DFT results

Calculations on MgMn4Be10As10 (magnesium manganese beryllium arsenide) (space group C2/m) (temperature: 300) with Boltzmann equation in r2SCAN (remark: without scattering by spins) yield an average lattice thermal conductivity at 300 K (r2SCAN) of 3.26 W m⁻¹ K⁻¹, a 300 K lattice thermal conductivity (LTC) in the lowest-κ direction from r2SCAN Boltzmann transport calculations of 2.82 W m⁻¹ K⁻¹ and a κL anisotropy (max/min) at 300 K from the r²SCAN phonon BTE of 1.27.

With r²SCAN, we obtain for Cs5KTi2O7 (cesium potassium titanium oxide) (space group Pc) a bulk modulus of 33 GPa.

Calculations on Ca10Sc2N7 (calcium scandium nitride) (space group P-3m1) with GGA-PBEsol yield a volume of 19.9 Å³ per atom.

Calculations on (NOF2)(BF4) (space group P1) with r2SCAN+rVV10 yield a volume of 11.0 Å³ per atom.

With r²SCAN, we obtain for AlSi3C3N (space group P3m1) (temperature: 300, grain: 20) a c-axis κ_lat at 300 K from first-principles Boltzmann transport (r²SCAN) of 226.19 W m⁻¹ K⁻¹.

With r²SCAN, we obtain for the (11-21) surface of C40 NbSi2 (space group P6222) a γ_surf of 2.04 J m-2.

Calculations on Ti2NbB6 (titanium niobium boride) (space group C2/m) with phonons alone in r2SCAN, at 300 K yield an electron MFP at 300 K (r²SCAN, incl. SOC correction if any) of 19.2 nm and a r2SCAN electron-phonon resistivity at 300 K, SOC-corrected where applicable of 6.21 μΩ·cm.

Calculations on LiVO3 (lithium vanadium oxide) (space group R3c) with r2SCAN, at 0 K, by one route yield a spontaneous polarisation of 132.8 μC cm⁻².

With r2SCAN+rVV10, we obtain for the (001) surface of Pd3SeS2 (space group P42/mmc) a γ_surf of 0.93 J m-2.

With r²SCAN, we obtain for the (001) surface of MgC2 (space group P42/mnm) a γ_surf of 0.40 J m-2.

With DD-RSH-CAM with spin-orbit coupling, we obtain for CaGa2Ge2As2 (space group R-3m) an offset of the lowest direct gap above the band gap calculated with DD-RSH-CAM of 0.15 eV.

With r2SCAN, with independent particles, we obtain for MnIrSn intermetallic (space group Cmcm) (gap: HSE06) a thickness for OD 3 at 193 nm of 50 nm, a refractive index n of the film at 193 nm of 1.70 and an extinction coefficient k of the film at 193 nm of 2.14.